DFT results

Calculations on a free pair of neutral copper and osmium atoms (lowest potential curve found, separated-atom asymptote set to zero) with scalar-relativistic PBE0 (remark: not checked against measurements) yield an interaction energy (0.8 Å apart) of 426.3 eV and an interaction energy (0.9 Å apart) of 251.0 eV.
Calculations on a free pair of neutral carbon and argon atoms (lowest potential curve found, separated-atom asymptote set to zero) with scalar-relativistic MP2 (remark: not checked against measurements) yield an interaction energy (0.35 Å apart) of 766.8 eV, an interaction energy (0.4 Å apart) of 550.6 eV, an interaction energy (0.45 Å apart) of 409.7 eV, an interaction energy (0.5 Å apart) of 315.2 eV, an interaction energy (0.6 Å apart) of 199.1 eV and an interaction energy (0.7 Å apart) of 123.7 eV.
Calculations on an isolated pair of neutral Te and Re atoms (lowest electronic state found, relative to the separate atoms) with scalar-relativistic MP2 (remark: not checked against measurements) yield an interaction energy (0.4 Å apart) of 8446.1 eV.
Calculations on a free pair of neutral sodium and tantalum atoms (lowest potential curve found, separated-atom asymptote set to zero) with scalar-relativistic PBE0 (remark: not checked against measurements; lacks spin-orbit coupling, which matters here) yield an interaction energy (1.5 Å apart) of 12.23 eV, an interaction energy (1.6 Å apart) of 8.410 eV, an interaction energy (1.8 Å apart) of 4.179 eV, an interaction energy (2 Å apart) of 2.076 eV, an interaction energy (2.2 Å apart) of 0.723 eV and an interaction energy (2.4 Å apart) of -0.063 eV.
With scalar-relativistic LDA, we obtain for a free pair of neutral chlorine and iodine atoms (lowest potential curve found, separated-atom asymptote set to zero) (remark: not checked against measurements) an interaction energy (0.25 Å apart) of 9343.9 eV, an interaction energy (0.3 Å apart) of 6216.7 eV, an interaction energy (0.35 Å apart) of 4197.4 eV, an interaction energy (0.4 Å apart) of 2944.5 eV, an interaction energy (0.45 Å apart) of 2140.1 eV and an interaction energy (0.5 Å apart) of 1605.4 eV.
Calculations on a free pair of neutral neon and platinum atoms (lowest potential curve found, separated-atom asymptote set to zero) with scalar-relativistic ωB97M-V (remark: not checked against measurements) yield an interaction energy (0.6 Å apart) of 636.5 eV, an interaction energy (0.7 Å apart) of 368.2 eV and an interaction energy (0.8 Å apart) of 223.1 eV.
Calculations on a free pair of neutral manganese and copper atoms (lowest potential curve found, separated-atom asymptote set to zero) with scalar-relativistic CCSD(T) (remark: not checked against measurements; less sure, as one determinant describes the pair poorly) yield an interaction energy (0.3 Å apart) of 5044.9 eV, an interaction energy (0.5 Å apart) of 1169.8 eV, an interaction energy (1 Å apart) of 77.43 eV and an interaction energy (1.1 Å apart) of 49.05 eV.
Calculations on a free pair of neutral iron and tungsten atoms (lowest potential curve found, separated-atom asymptote set to zero) with scalar-relativistic ωB97M-V (remark: not checked against measurements) yield an interaction energy (0.3 Å apart) of 10525.5 eV, an interaction energy (0.35 Å apart) of 6973.6 eV, an interaction energy (0.4 Å apart) of 4710.8 eV, an interaction energy (0.45 Å apart) of 3274.3 eV, an interaction energy (0.5 Å apart) of 2340.7 eV and an interaction energy (0.6 Å apart) of 1259.5 eV.
With scalar-relativistic LDA, we obtain for a free pair of neutral bromine and ruthenium atoms (lowest potential curve found, separated-atom asymptote set to zero) (remark: not checked against measurements) an interaction energy (2.2 Å apart) of -4.168 eV.
Calculations on an isolated pair of neutral Cs and W atoms (lowest electronic state found, relative to the separate atoms) with scalar-relativistic PBE0 (remark: not checked against measurements) yield an interaction energy (0.9 Å apart) of 502.7 eV, an interaction energy (1 Å apart) of 322.6 eV and an interaction energy (1.1 Å apart) of 210.4 eV.
With scalar-relativistic CCSD(T), we obtain for a free pair of neutral vanadium and xenon atoms (lowest potential curve found, separated-atom asymptote set to zero) (remark: not checked against measurements) an interaction energy (0.9 Å apart) of 275.2 eV, an interaction energy (1 Å apart) of 184.1 eV, an interaction energy (1.1 Å apart) of 122.5 eV, an interaction energy (1.2 Å apart) of 82.72 eV, an interaction energy (1.3 Å apart) of 56.43 eV and an interaction energy (1.4 Å apart) of 39.13 eV.
With scalar-relativistic CCSD(T), we obtain for an isolated pair of neutral Ni and Nb atoms (lowest electronic state found, relative to the separate atoms) (remark: not checked against measurements; less sure, as one determinant describes the pair poorly) an interaction energy (0.8 Å apart) of 301.0 eV, an interaction energy (0.9 Å apart) of 175.1 eV, an interaction energy (1 Å apart) of 104.6 eV and an interaction energy (2 Å apart) of -2.058 eV.
Calculations on a free pair of neutral scandium and silver atoms (lowest potential curve found, separated-atom asymptote set to zero) with scalar-relativistic Hartree-Fock (remark: not checked against measurements) yield an interaction energy (0.25 Å apart) of 10185.2 eV, an interaction energy (0.3 Å apart) of 6741.0 eV, an interaction energy (0.35 Å apart) of 4529.6 eV, an interaction energy (0.4 Å apart) of 3174.3 eV, an interaction energy (0.45 Å apart) of 2294.5 eV and an interaction energy (0.5 Å apart) of 1700.5 eV.
With scalar-relativistic CCSD(T), we obtain for a free pair of neutral phosphorus and iridium atoms (lowest potential curve found, separated-atom asymptote set to zero) (remark: not checked against measurements; lacks spin-orbit coupling, which matters here) an interaction energy (1.5 Å apart) of 5.540 eV, an interaction energy (1.6 Å apart) of 0.794 eV, an interaction energy (1.8 Å apart) of -3.540 eV and an interaction energy (2 Å apart) of -4.341 eV.
With scalar-relativistic r2SCAN, we obtain for a free pair of neutral silicon and lutetium atoms (lowest potential curve found, separated-atom asymptote set to zero) (remark: not checked against measurements) an interaction energy (0.6 Å apart) of 771.7 eV, an interaction energy (0.7 Å apart) of 451.1 eV, an interaction energy (0.8 Å apart) of 281.1 eV, an interaction energy (0.9 Å apart) of 180.8 eV, an interaction energy (1 Å apart) of 116.3 eV and an interaction energy (1.1 Å apart) of 74.58 eV.
With scalar-relativistic ωB97M-V, we obtain for a free pair of neutral indium and tin atoms (lowest potential curve found, separated-atom asymptote set to zero) (remark: not checked against measurements) an interaction energy (0.35 Å apart) of 9170.7 eV, an interaction energy (0.4 Å apart) of 6367.6 eV, an interaction energy (0.45 Å apart) of 4627.2 eV, an interaction energy (0.5 Å apart) of 3449.0 eV, an interaction energy (0.6 Å apart) of 1962.9 eV and an interaction energy (0.7 Å apart) of 1136.0 eV.
Calculations on an isolated pair of neutral He and Ne atoms (lowest electronic state found, relative to the separate atoms) with scalar-relativistic LDA (remark: the same calculation in r2SCAN missed its lab check on noble gases' repulsion below 80 eV) yield an interaction energy (2 Å apart) of 0.050 eV, an interaction energy (2.2 Å apart) of -0.001 eV and an interaction energy (2.4 Å apart) of -0.014 eV.
With scalar-relativistic Hartree-Fock, we obtain for a free pair of neutral nitrogen and bismuth atoms (lowest potential curve found, separated-atom asymptote set to zero) (remark: not checked against measurements) an interaction energy (0.2 Å apart) of 9180.5 eV, an interaction energy (0.25 Å apart) of 5735.1 eV, an interaction energy (0.3 Å apart) of 3736.8 eV, an interaction energy (0.35 Å apart) of 2531.7 eV, an interaction energy (0.4 Å apart) of 1783.5 eV and an interaction energy (0.45 Å apart) of 1293.8 eV.
Calculations on an isolated pair of neutral F and I atoms (lowest electronic state found, relative to the separate atoms) with scalar-relativistic CCSD(T) (remark: not checked against measurements) yield an interaction energy (0.2 Å apart) of 8668.3 eV, an interaction energy (0.25 Å apart) of 5339.2 eV, an interaction energy (0.3 Å apart) of 3527.5 eV, an interaction energy (0.35 Å apart) of 2459.5 eV, an interaction energy (0.4 Å apart) of 1762.7 eV and an interaction energy (0.45 Å apart) of 1276.7 eV.
With scalar-relativistic LDA, we obtain for an isolated pair of neutral Ti and Sr atoms (lowest electronic state found, relative to the separate atoms) (remark: not checked against measurements) an interaction energy (1.2 Å apart) of 53.06 eV, an interaction energy (1.3 Å apart) of 34.66 eV, an interaction energy (1.4 Å apart) of 22.50 eV, an interaction energy (1.5 Å apart) of 14.39 eV, an interaction energy (1.6 Å apart) of 9.023 eV and an interaction energy (1.8 Å apart) of 3.299 eV.
Calculations on a free pair of neutral nitrogen and calcium atoms (lowest potential curve found, separated-atom asymptote set to zero) with scalar-relativistic Hartree-Fock (remark: not checked against measurements) yield an interaction energy (1.5 Å apart) of 4.642 eV, an interaction energy (1.6 Å apart) of 3.400 eV and an interaction energy (1.8 Å apart) of 1.062 eV.
With scalar-relativistic Hartree-Fock, we obtain for a free pair of neutral krypton and rhodium atoms (lowest potential curve found, separated-atom asymptote set to zero) (remark: not checked against measurements) an interaction energy (1.3 Å apart) of 52.39 eV, an interaction energy (1.4 Å apart) of 35.19 eV, an interaction energy (1.5 Å apart) of 23.96 eV, an interaction energy (1.6 Å apart) of 16.41 eV, an interaction energy (1.8 Å apart) of 7.774 eV and an interaction energy (2 Å apart) of 4.052 eV.
Calculations on a free pair of neutral zinc and hafnium atoms (lowest potential curve found, separated-atom asymptote set to zero) with scalar-relativistic MP2 (remark: not checked against measurements) yield an interaction energy (0.9 Å apart) of 250.5 eV.
With scalar-relativistic MP2, we obtain for an isolated pair of neutral Ni and Pd atoms (lowest electronic state found, relative to the separate atoms) (remark: not checked against measurements) an interaction energy (0.7 Å apart) of 572.4 eV, an interaction energy (0.8 Å apart) of 332.5 eV, an interaction energy (0.9 Å apart) of 201.4 eV, an interaction energy (1 Å apart) of 123.8 eV, an interaction energy (1.1 Å apart) of 77.53 eV and an interaction energy (1.2 Å apart) of 47.34 eV.